Computed values

At the HSE level, monoclinic K2MgGeSe2S2 [C2] (remark: doubtful: it includes the strain energy of another functional's geometry) shows a ΔE_mix vs. I-42m K2MgGeSe4 and I-42m K2MgGeS4 of 4.951 meV per atom.